First-principles data

Formula, Space group, Case, Method, Remark, Result
"Re_n cluster (n = 4) on silylated α-cristobalite SiO2(101) (OSiMe3 coverage 2.4 nm⁻², OH coverage 2.4 nm⁻²)", -, non-reacted adsorption configuration, HSE06+D3(BJ)//r2SCAN+rVV10, "the same calculation in r2SCAN+rVV10 missed its lab check; may include a change of the surface itself; an atom lies within the surface; a lower flat form between the capping groups may have been missed; rests on an intact structure that is metastable against reacting with the surface; the program warned about an electronic state; the flat form may be barely stable, or a saddle; the flat form isn't level", energy of the heaped or upright form relative to the flat-lying form -1.16 eV
monoclinic HfO2, P21/c, "complex formed by a Zr-on-Hf substitution and a F-on-O substitution (ZrHf–FO), charge 0, spin 1/2, on the O site with 3 Hf at a mean 2.08 Å, about C1 symmetry, nucleus: F with 2 Hf at 2.10 to 2.25 Å and 1 Zr at 2.22 Å, part of the defect, 2.22 Å from the atom with the most spin", hybrid DFT (HSE06), in a test radical the isotropic part was over 25% off the all-electron value, isotropic ¹⁹F hyperfine coupling constant 14.3 MHz; anisotropic ¹⁹F hyperfine constant b (A∥ = a + 2b) 26.3 MHz
hydroxylated α-Al2O3(0001) with a bridging OH density of 15.3 nm⁻², -, "band of the Hf-O stretch of OH bonded to Hf (mixed with the symmetric Al-O stretch of OH bonded to two Al and Hf; one mode per cell) at the reacting site after the step O-HfCl3* + H2O → O-HfCl2(OH)* + HCl (earlier: HfCl4 binds at O-H and loses Cl as HCl), cell covering 1.4 square nanometres", DFT (PBEsol), "not checked against measurements; the product may have lower forms; less sure, as it couples to atoms that were held", absolute IR intensity A per cell (E-field perpendicular to the surface) 41 km/mol